DFT results

Formula & Space group & Case & Method & Remark & Change in the relaxed work of separation per Ni atom (its segregation energy from the crystal to the new surface, negative if it embrittles) [eV] & Relative change in the relaxed work of separation (from the pure crystal's) [%] \\
\hline
hexagonal Ru (ruthenium metal) & P63/mmc, no. 194 & brittle cleavage along a (0001) sheet of Ni solutes occupying Ru lattice sites, 3.95 Ni per nm² or 1 per 4 primitive cells of the plane, neutral cell, cut between atomic planes 2.13 Å apart & r2SCAN+rVV10 on r2SCAN geometries & the same calculation in r2SCAN missed its lab check & -0.54 & -5.3 \\